First-principles data

## tetragonal FeYAsS [No. 129], no spin
SCAN results
remark: doubtful: it includes the strain energy of another functional's geometry
energy relative to the ferromagnetic start: 412.6 meV per Fe atom

## L10 iron palladium [No. 123], no spin
vdW-DF-C09 results
remark: doubtful: it includes the strain energy of another functional's geometry
energy relative to the ferromagnetic start: 752.5 meV per Fe atom